Task: estimate the r²SCAN+rVV10 result for P-3m1 Ag2F(10-10) on P-43m Cu3TaS4(110).
Answer: shortest interatomic distance across the interface 1.93 Å and interfacial dipole 0.908 eV

Task: estimate the r²SCAN+rVV10 result for Fm-3m titanium nitride (100) deposited on Im-3m tantalum(100).
Answer: interface separation energy 2.70 J/m^2, shortest interatomic distance across the interface 2.20 Å and contact potential difference Φ(TiN) − Φ(Ta) -1.11 eV

Q: What does r²SCAN+rVV10 give for PrGaSi (P-6m2) (partner: Cu(111))?
A: The r2SCAN+rVV10 work of adhesion Wad with Cu(111) is 2.47 J/m^2.

Task: estimate the r²SCAN+rVV10 result for Pa-3 magnesium ditelluride (110) deposited on Pm-3m cesium lead chloride (110).
Answer: interface separation energy 0.620 J/m^2, shortest interatomic distance across the interface 2.39 Å and interfacial dipole -0.0351 eV

Task: estimate the r²SCAN+rVV10 with HSE06 band edges result for the P42/mnm zinc fluoride (110)/R-3c aluminum fluoride (10-14) heterojunction.
Answer: valence band step from AlF3 to ZnF2 1.48 eV and conduction band step from AlF3 to ZnF2 -3.11 eV

Task: estimate the DFT (PBEsol) result for HfTa3Ni3Al5 (Cm).
Answer: average volume per atom 14.4 Å3/atom

Task: estimate the r²SCAN+rVV10 result for Pm-3m TmTl(100) deposited on Fm-3m lithium fluoride (100).
Answer: shortest interatomic distance across the interface 2.24 Å and interfacial dipole 2.60 eV

Q: What does r2SCAN meta-GGA give for YCu4Ga (Cmmm)?
A: The calculated density is 7.63 g/cm^3, the ΔE vs. competing phases is -10 meV per atom, the E_coh per atom is 4.08 eV atom⁻¹ and the total DOS at the Fermi energy is 0.43 per eV per atom.

Q: What does r²SCAN+rVV10 give for F-43m cadmium sulfide (110) deposited on Pnma lanthanum yttrium oxide (100)?
A: The interface separation energy is 1.15 J/m^2, the shortest interatomic distance across the interface is 2.17 Å and the interfacial dipole is 0.906 eV.

Q: What does r²SCAN+rVV10 with HSE06 band edges give for Pm-3m KMgF3(100) on P4/nmm BiOCl(001)?
A: The valence band step from BiOCl to KMgF3 is -0.629 eV and the conduction band step from BiOCl to KMgF3 is 5.81 eV.

Q: What does r²SCAN+rVV10 with HSE06 band edges give for gold(001) bonded to BaO-terminated barium zirconate (001) (cubic perovskite structure)?
A: The ΦBn is 2.34 eV.

Task: estimate the r²SCAN+rVV10 with HSE06 band edges result for Fm-3m TiN(100) on Fm-3m SrS(100) (remark: this method failed a lab check: a barrier's change between two metals on one substrate).
Answer: ΦBn 0.266 eV and ΦBp 3.15 eV

Q: What does r2SCAN meta-GGA give for TaB (P63/mmc)?
A: The net magnetization is 0.00 μB/atom.

Measurements on Y on Si find a Schottky barrier for electrons of 0.39 eV (n-type; contact is a silicide of the listed metal) and a Schottky barrier for holes of 0.7 eV (p-type).
Task: estimate the r²SCAN with HSE06 band edges result for a film of yttrium on silicon(111).
Answer: ΦBn 0.0934 eV and ΦBp 1.03 eV

Task: estimate the r²SCAN+rVV10 result for Sc5Ti6B10C6 (P-3m1).
Answer: rigidity modulus 199 GPa and elastic modulus 460 GPa

Task: estimate the r²SCAN+rVV10 with HSE06 band edges result for the Cmcm titanium disilicide (010)/P21/c hafnium oxide (10-1) interface, lattice match 2 (remark: this method failed a lab check: a barrier's change between two metals on one substrate).
Answer: ΦBn 1.51 eV and ΦBp 4.16 eV

Q: What does r2SCAN meta-GGA give for PbHfO4 (I41/a)?
A: The calculated bandgap energy is 1.91 eV.

Task: estimate the HSE06 hybrid DFT result for AlTaO4 (P2/c).
Answer: calculated bandgap energy 5.31 eV

Task: estimate the r²SCAN+rVV10 result for Fddd titanium disilicide (010) deposited on Cmc21 Mg2PN3(100) (remark: this method failed a lab check: work of separation).
Answer: interface separation energy 1.21 J/m^2

Task: estimate the r²SCAN+rVV10 with HSE06 band edges result for P63/mmc MoTe2(0001) on R-3 CrCl3(0001).
Answer: valence band step from CrCl3 to MoTe2 3.09 eV and conduction band step from CrCl3 to MoTe2 0.390 eV

Task: estimate the HSE06 with spin–orbit coupling result for an In0.375Ga0.625As0.625P0.375/AlAs1−xPx (x = 0.1875) heterostructure grown on GaAs(001).
Answer: conduction band step from In0.375Ga0.625As0.625P0.375 to AlAs0.8125P0.1875 0.137 eV, valence band step from AlAs0.8125P0.1875 to In0.375Ga0.625As0.625P0.375 0.571 eV, calculated energy gap of In0.375Ga0.625As0.625P0.375 1.25 eV and calculated energy gap of AlAs0.8125P0.1875 1.96 eV

Q: What does r²SCAN+rVV10 with HSE06 band edges give for the Im-3m iron(100)/Fdd2 Sr3P4(110) interface (remark: this method failed a lab check: a barrier's change between two metals on one substrate)?
A: The ΦBn is 0.731 eV and the ΦBp is 0.770 eV.

Task: estimate the r²SCAN+rVV10 with HSE06 band edges result for P4/mbm V3B2(100) on R3m InGaZnO4(11-20) (remark: this method failed a lab check: a barrier's change between two metals on one substrate).
Answer: ΦBn -0.0316 eV and ΦBp 3.02 eV

Q: What does a dielectric-dependent hybrid with spin–orbit coupling give for β-In0.25Ga1.75O3/β-Al0.25In0.5Ga1.25O3 on β-In0.25Ga1.75O3(010)?
A: The conduction band step from β-In0.25Ga1.75O3 to β-Al0.25In0.5Ga1.25O3 is -0.0398 eV, the calculated energy gap of β-In0.25Ga1.75O3 is 4.75 eV and the calculated energy gap of β-Al0.25In0.5Ga1.25O3 is 4.57 eV.